Compound; Symmetry; Case; Theory; Remark; Formation enthalpy [eV]
AuCuLaGe₂; I4̄m2, No. 119; Laᵢ⁰, relative to the pure elements, supercell of 25 atoms; r2SCAN+SOC; doubtful: it includes the strain energy of another functional's geometry; 3.55
Zr₇C₂N₅; C2/m, No. 12; V_Zr⁰ (site 3 of 4), relative to the pure elements, supercell of 42 atoms; HSE06; doubtful: it includes the strain energy of another functional's geometry; 6.12
W7Mo; R-3m; neutral W vacancy (site 1 of 3), 32-atom cell, W-rich; r2SCAN+SOC; doubtful: it includes the strain energy of another functional's geometry; 3.54
Cs₄Cu₂SbBi; Amm2, No. 38; V_Sb⁰, relative to the pure elements, supercell of 32 atoms; SevenNet-0 (machine-learned potential); -; 2.04
Rh₃Lu₅; P6₃/mcm, No. 193; Rh_Lu⁰ (8-fold site), supercell of 32 atoms, under rhodium-rich conditions; PBEsol; -; -1.16
MnPt3O6; Cmmm; neutral O vacancy (4-fold site), 30-atom cell, from the pure elements; HSE06; "not the ground state; doubtful: it includes the strain energy of another functional's geometry"; 3.18
Ru₃Sc₄Si; P4/mmm, No. 123; Oᵢ⁰, relative to the pure elements, supercell of 32 atoms; LDA; doubtful: it includes the strain energy of another functional's geometry; -4.43
TaP; I4₁md, No. 109; Taᵢ⁰, supercell of 36 atoms, under tantalum-rich conditions; PBEsol; -; 6.45
WZrN₂; P6̄m2, No. 187; Nᵢ⁰, relative to the pure elements, supercell of 32 atoms; r²SCAN; -; -1.60
In5AlAs6; P-1; neutral Al interstitial, 36-atom cell, from the pure elements; rev-vdW-DF2; doubtful: it includes the strain energy of another functional's geometry; 0.09
Cd3B2O6; P-1; neutral O vacancy (site 3 of 6), 44-atom cell, from the pure elements; MACE-MPA-0 (machine-learned potential); -; 4.27
Bi₂MnSr; C2, No. 5; V_Mn⁰ (site 1 of 2), relative to the pure elements, supercell of 32 atoms; vdW-DF2; doubtful: it includes the strain energy of another functional's geometry; -0.47
SnGe₆STe₆; Cm, No. 8; V_Te⁰ (site 5 of 6), relative to the pure elements, supercell of 42 atoms; HSE06; doubtful: it includes the strain energy of another functional's geometry; 1.68
GaIn₃Te₂Se₂; R3m, No. 160; V_Te⁰ (site 1 of 2), relative to the pure elements, supercell of 32 atoms; r2SCAN+D4+SOC; doubtful: it includes the strain energy of another functional's geometry; 1.94
Ga₂In₂As₃Sb; Pmm2, No. 25; Sb_Ga⁰ (next to 2 As and 2 Sb), relative to the pure elements, supercell of 32 atoms; PBEsol; -; 1.52
ordered ZnS₀.₁₂₅Te₀.₈₇₅; R3m, No. 160; V_Te⁰ (site 5 of 7), relative to the pure elements, supercell of 48 atoms; LDA; doubtful: it includes the strain energy of another functional's geometry; 3.91